r²SCAN+rVV10 gives Ag1 Cl4 Cs1 K2 (space group Cmcm) a number of 3p electrons per chlorine atom in filled states of 5.7 and a band center ε_3p − E_VBM of occupied Cl states of -1.53 eV. hybrid DFT (HSE06) gives K2LiSrCl5 (space group Cmc21) a calculated smallest valence-to-conduction band separation at the same k-point of 6.54 eV and a calculated band gap with SOC of 6.53 eV. DFT (r2SCAN) predicts that BaAl4Te7 (space group Pc) has a r²SCAN energy gap without spin-orbit interaction of 2.08 eV. r²SCAN+rVV10 gives Sr3Zn2Sb4 (space group C2/m) an atomic volume of 29.6 Å^3/atom. DFT (r2SCAN) predicts that Mo1 Ru1 V6 (space group P4/mmm) has an enthalpy of formation of -0.21 eV per atom. r²SCAN+rVV10 gives C8H3ClN3OS4 (space group Pna21) a magnetisation μ_0M of 0.041 T and a spin polarization of the density of states at the Fermi level of 69 %. DFT (r2SCAN) predicts that Mg1 O8 Ru2 Sr1 (space group P-3m1) has an elastic modulus c11 of 95.8 GPa, an elastic modulus c12 of 56.4 GPa, an elastic modulus c13 of 37.6 GPa, an elastic modulus c33 of 86.9 GPa, an elastic modulus c44 of 14.6 GPa and an elastic modulus c14 of 5.5 GPa. DFT (r2SCAN) gives Mg2 Pd1 Pt5 (space group Pbam) an unscreened intraband plasma energy of 5.30 eV, a minimum unscreened plasma energy over polarizations of 5.05 eV, a lowest plasmon energy ħω_pl of 19.92 eV, a plasmonic quality factor −ε_1/ε_2 at 633 nm of 0.38, a solar absorptance of an opaque sample of 30 % and a fraction of daylight transmitted by a 10-nm-thick film of 18 %. DFT (r2SCAN) gives Al3 Au1 La2 Zn4 (space group P-4m2) a ρλ product along the least favorable axis of 21.1 ×10⁻¹⁶ Ω m². r²SCAN+rVV10 gives Bi2 C1 La6 (space group Fm-3m) a colour parameter L* of 65, an a* (CIELAB colour) of 14, a b* value of -13 and a CIELAB chroma of 19. DFT (r2SCAN) predicts that Rh1 Ti2 Zr1 (space group Immm) has a ρλ product along the least favorable axis of 27.3 ×10⁻¹⁶ Ω m². r²SCAN+U gives Nb2VO6 (space group P42/mnm) a number of 4d electrons per niobium atom in filled states of 2.5, a band center ε_4d − E_VBM of occupied Nb states of -6.31 eV, a number of 3d electrons per vanadium atom in filled states of 3.3, a band center ε_3d − E_VBM of occupied V states of -1.42 eV, a number of 2p electrons per oxygen atom in filled states of 4.9 and a band center ε_2p − E_VBM of occupied O states of -5.09 eV. DFT (r2SCAN) predicts that HfTaFe (space group I4mm) has a N(E_F) of 0.75 per eV per atom. DFT (r2SCAN) gives Ba1 O3 Sn2 (space group Pnn2) an atomic volume of 21.4 Å^3/atom. DFT (r2SCAN) predicts that SmMg2H7 (space group P41212) has a Bader volume averaged over Sm sites of 16.7 Å3, a Bader volume averaged over Mg sites of 5.4 Å3 and a Bader volume averaged over H sites of 8.9 Å3. r²SCAN + SOC gives Au1 K3 P2 Rb2 (space group P63/mmc) a valence-band spin splitting of 0.00 meV, a k-linear spin-splitting coefficient of the valence band of 0.00 eV Å, a SOC-induced conduction-band spin splitting of 0.00 meV and a SOC-induced spin-splitting parameter α (conduction band) of 0.00 eV Å. DFT (r2SCAN) predicts that Al1 Sc3 Zn1 (space group Cmcm) has an interstitial electron count per f.u. of 0.27. DFT (r2SCAN) predicts that C1 In1 V3 (space group Cmcm) has a magnetization M of 0.00 Bohr magnetons per atom. DFT (r2SCAN) predicts that As2 La1 Rh2 (space group P4/nmm) has a N(E_F) of 0.52 per eV per atom. r²SCAN+rVV10 predicts that La2MgCoSb (space group P4/mmm) has a modulus of rigidity of 37.0 GPa, a tensile modulus of 92.1 GPa, a ν of 0.24, a ρ of 6.16 g/cm3, a bulk modulus under hydrostatic loading of 59.9 GPa and a universal anisotropic index of 0.13. DFT (r2SCAN) predicts that Ag1 In3 Sr1 (space group I4mm) has a calculated E_gap of 0.00 eV. r²SCAN+rVV10 predicts that Ag4 Hf1 Se4 (space group I-42m) has an energy above the convex hull of 95 meV atom⁻¹, a cohesive energy E_c of 3.86 eV per atom, a ρ of 6.72 g/cm3 and a ΔH_f (incl. SOC) of -0.499 eV per atom. DFT (r2SCAN) predicts that Pt1 Sn1 Ti6 (space group Pm-3) has a nearest-neighbour Ti–Ti distance of 2.45 Å, a shortest Ti–Pt bond length of 2.84 Å and a shortest Ti–Sn bond length of 2.89 Å. DFT (r2SCAN) predicts that Au1 C1 Sb1 Y4 (space group Cmcm) has a colour parameter L* of 70, an a* (CIELAB colour) of -3, a b* value of 1 and a CIELAB chroma of 3. r²SCAN+U gives F10 Fr4 Mn3 (space group I4/mmm) a magnetization M of 0.00 Bohr magnetons per atom. DFT (r2SCAN) gives Ni3 Rh1 Ti4 (space group R-3m) a bulk modulus under hydrostatic loading of 168 GPa. DFT (r2SCAN) gives Al2 Cu2 Pt2 Sc1 Ti1 (space group P-4m2) a N(E_F) of 0.49 per eV per atom. DFT (r2SCAN) predicts that Heusler compound Ru2CrSi has an enthalpy of formation of -0.52 eV per atom. r²SCAN+rVV10 gives As4 Ca1 In2 Sr2 (space group C2/m) an atomic volume of 26.9 Å^3/atom. DFT (r2SCAN) gives B1 Sn1 Ti3 (space group Pm-3m) a number of 3d electrons per titanium atom in filled states of 2.9, a titanium 3d band centre (filled states only, Fermi level at zero) of -2.02 eV, a number of 5s electrons per tin atom in filled states of 1.4, a tin 5s band centre (filled states only, Fermi level at zero) of -8.23 eV, a number of 5p electrons per tin atom in filled states of 3.2 and a tin 5p band centre (filled states only, Fermi level at zero) of -3.08 eV. DFT (r2SCAN) predicts that Rh6 Ti5 Zn1 (space group Immm) has a ρλ product along the least favorable axis of 26.6 ×10⁻¹⁶ Ω m². DFT (r2SCAN) predicts that As2 H2 K1 O8 Sc1 (space group C2/c) has a hole effective mass m_h* at 5° to the [101] axis of 11 mₑ, a hole effective mass along b of 19 mₑ and a m*_h (∥ [10−1]) of 29 mₑ.